{"compound": "ordered Mg0.5Cd0.5S", "space_group": "P3m1", "system": "V_Mg^0 (site 2 of 3), supercell size: 48 atoms", "method": "LDA", "computed widest DOS gap near the Fermi level EF [eV]": 1.615, "computed HOMO-LUMO energy gap ΔEHL [eV]": 0.000}
{"compound": "NaTl3Cu4Te2O12", "space_group": "C2/m", "method": "HSEsol", "remark": "not the ground state", "computed widest DOS gap near the Fermi level EF [eV]": 2.699, "computed HOMO-LUMO energy gap ΔEHL [eV]": 2.699, "maximum site-projected spin moment [μ_B]": 0.731}
{"compound": "CsAgO (cesium silver oxide)", "space_group": "I4/mmm", "method": "HSE12", "computed widest DOS gap near the Fermi level EF [eV]": 3.133, "computed HOMO-LUMO energy gap ΔEHL [eV]": 3.133}
{"compound": "2H-AlN", "system": "Ru_Al, 1 out of 36", "method": "M06-SX", "remark": "doubtful", "computed widest DOS gap near the Fermi level EF [eV]": 1.732, "experiment": "undoped AlN (2H, P63mc): band gap 6.2 eV (300 K)"}
{"compound": "Ag4HgGe2S7", "space_group": "Cc", "method": "HSE06", "computed widest DOS gap near the Fermi level EF [eV]": 1.634, "computed HOMO-LUMO energy gap ΔEHL [eV]": 1.634}
{"compound": "Mg2CdZn2O5", "space_group": "I-4m2", "system": "La substituting for Mg, 1 in 10", "method": "HSE06", "computed widest DOS gap near the Fermi level EF [eV]": 2.485, "computed HOMO-LUMO energy gap ΔEHL [eV]": 0.000}
{"compound": "Cd3Zn2S2Te3", "space_group": "Cm", "method": "HSE06", "computed widest DOS gap near the Fermi level EF [eV]": 0.801, "computed HOMO-LUMO energy gap ΔEHL [eV]": 0.801}
{"compound": "Cd4OF6", "space_group": "P42/nmc", "system": "S_F (site 1 of 2), 1 out of 24", "method": "HSE12s", "computed widest DOS gap near the Fermi level EF [eV]": 1.834, "computed HOMO-LUMO energy gap ΔEHL [eV]": 1.834, "total magnetization of the cell [μ_B]": 1, "maximum site-projected spin moment [μ_B]": 0.628}
{"compound": "wurtzite InN", "space_group": "P63mc", "system": "Mn_In, 6.25% Mn-doped", "method": "r2SCAN+rVV10", "computed widest DOS gap near the Fermi level EF [eV]": 0.335, "computed HOMO-LUMO energy gap ΔEHL [eV]": 0.000, "experiment": "undoped InN (wurtzite, P63mc): band gap 0.7 eV (298 K, approximate)"}
{"compound": "ordered Sn0.25Ge0.75Te", "space_group": "R3m", "method": "r²SCAN", "computed widest DOS gap near the Fermi level EF [eV]": 0.206, "computed HOMO-LUMO energy gap ΔEHL [eV]": 0.206}
{"compound": "Ge2VF8", "space_group": "C2/m", "method": "HSE06+D3(BJ)", "remark": "doubtful", "computed widest DOS gap near the Fermi level EF [eV]": 2.704}
{"compound": "InAl4P2As3", "space_group": "I-4m2", "system": "Al_As^0 (next to 2 Al and 2 In), supercell size: 30 atoms", "method": "r2SCAN+D4", "computed widest DOS gap near the Fermi level EF [eV]": 0.480, "computed HOMO-LUMO energy gap ΔEHL [eV]": 0.000}
{"compound": "Na2HgBr4 (sodium mercury bromide)", "space_group": "Cmmm", "system": "Hg_Na^0, supercell size: 28 atoms", "method": "GW (G0W0@r2SCAN)", "computed widest DOS gap near the Fermi level EF [eV]": 1.508, "computed HOMO-LUMO energy gap ΔEHL [eV]": 1.415}
{"compound": "O2I", "space_group": "P21/c", "system": "neutral I vacancy (4-fold site), 24-atom cell", "method": "DSH", "remark": "doubtful", "computed widest DOS gap near the Fermi level EF [eV]": 2.782}
{"compound": "Cd3Hg3S5Se", "space_group": "P1", "method": "r²SCAN", "computed widest DOS gap near the Fermi level EF [eV]": 0.486, "computed HOMO-LUMO energy gap ΔEHL [eV]": 0.486}
{"compound": "CuC2N3", "space_group": "Cmcm", "system": "Ge_N (next to 1 C), 1 out of 24", "method": "r²SCAN", "computed widest DOS gap near the Fermi level EF [eV]": 0.635, "computed HOMO-LUMO energy gap ΔEHL [eV]": 0.635}